First-principles data

| compound | space group | functional | remark | highest spin magnetic moment among all atomic sites [μ_B] |
|---|---|---|---|---|
| Rb2MoCl6 | Fm-3m | GGA-PBE | doubtful | 1.337 |